Task: estimate the r2SCAN result for BaAuZnSn2 (I-4m2).
Answer: ⟨q_Bader⟩(Ba) 1.29 e, ⟨q_Bader⟩(Au) -0.92 e, ⟨q_Bader⟩(Zn) 0.01 e and ⟨q_Bader⟩(Sn) -0.19 e

Task: estimate the r2SCAN result for tetragonal Ni4AuAl5 (P4/mmm).
Answer: ⟨q_Bader⟩(Ni) -1.92 e, ⟨q_Bader⟩(Au) -1.46 e and ⟨q_Bader⟩(Al) 1.83 e

Task: estimate the r2SCAN result for tetragonal IrAuZn2 (P4/mmm).
Answer: ⟨q_Bader⟩(Ir) -0.65 e, ⟨q_Bader⟩(Au) -0.56 e and ⟨q_Bader⟩(Zn) 0.60 e

Task: estimate the r2SCAN result for tetragonal Mn2Rh9Pd (P4/mmm).
Answer: ⟨q_Bader⟩(Mn) 0.92 e, ⟨q_Bader⟩(Rh) -0.20 e and ⟨q_Bader⟩(Pd) -0.06 e